Simulation summary

| Crystal | Space group | Case | Method | Remark | Result |
|---|---|---|---|---|---|
| single layer Ge2STe of SnS type (upper: Ge and S, lower: Ge and Te) | - | in a form that is relaxed from a start with the two planes slid opposite ways, and the metals close together between the chalcogens, on the polar form's lattice | r²SCAN+rVV10 | not checked against measurements; the gap closes away from the polar form, so it's sensitive to the k-mesh | total energy minus that of the polar form -126.16 meV per 4-atom cell |
| hexagonal N1 Ta1 | P-62m | Si_i migration | PBEsol on r²SCAN geometries | not checked against measurements | energy of the true interstitial relative to the lowest-energy configuration, in which it occupies a host site 2.28 eV |